DFT results

Compound; Symmetry; Case; measured; Theory; Remark; Result
MgTiO3 perovskite; Pnma, No. 62; -; MgTiO3 (geikielite, R-3): band gap = 3.7 eV; DFT-HSE06; -; calculated band-gap energy 4.03 eV
GaAl4N5 (001); Immm, No. 71; 14.4 Å film; -; DFT-HSE06; -; "mean nearest-neighbour distance 1.974 angstrom; separation of the film's two opposite outermost atomic planes 12.89 angstrom; minimum interatomic distance 1.891 angstrom"
BaAgInP2 (110); C2/m, No. 12; 8.1 Å film; -; DFT-HSE06; -; E_vac − E_VBM 3.70 eV
TaNbAs2; Imm2, No. 44; neutral niobium vacancy, under -2.4% of biaxial strain in the (001) plane ({001} on the underlying tetragonal axes), 36-atom cell, from the pure elements; -; DFT-PBEsol; -; E_f 3.44 eV
CuI2Br; P21/m; -; -; PBEsol+D3; -; calculated band-gap energy 0.48 eV
PdIn; -; (001)-oriented slab, about 10 Å thick, with Sn for the outermost In; -; DFT-HSE06; -; calculated band-gap energy 0.00 eV
BiF3 (100); Cmcm, No. 63; 9.5 Å film; -; PET-MAD-S 1.6 (machine-learned potential); -; specific surface energy 0.59 J/m2
SnGe12Si3; Pm, No. 6; aluminum-for-germanium substitution (site 9 of 12), 1 in 24; -; DFT-r2SCAN; -; energy of substitution 0.36 eV
Mg3Zr4; P63/m; neutral Zr vacancy (next to 3 Mg and 9 Zr), 28-atom cell, Zr-rich; -; DFT-r2SCAN; -; E_f 2.57 eV
FrLiPo (100); P4/nmm, No. 129; 12.9 Å film; -; DFT-PBEsol; -; specific surface energy 0.26 J/m2
YWO4; C2/c; Ba substituting for Y, 1 in 4; -; DFT-r2SCAN; -; electronic density of states near the Fermi level (within about 0.4 eV) 0.278 states/eV per atom
AlB3As4; R3m, No. 160; -; -; DFT-PBEsol; -; cell volume per atom 15.6 A^3/atom
epsilon1-Cu3Ge; Pmmn; (100) surface, 6.2 Å film; -; DFT-r2SCAN; -; specific surface energy 1.10 J/m2
HfZr3N4 (110); P4/mmm, No. 123; 4.5 Å film; -; DFT-HSE06; doubtful: it includes the strain energy of another functional's geometry; specific surface energy 1.57 J/m2
NiBiO4 (110); I4_1md, No. 109; 7.1 Å film; -; HISS; -; calculated band-gap energy 2.05 eV
Fe2Co5Ni2Si (110); P4/mmm, No. 123; 3.5 Å film; -; PET-OMat-S (machine-learned potential); -; specific surface energy 2.18 J/m2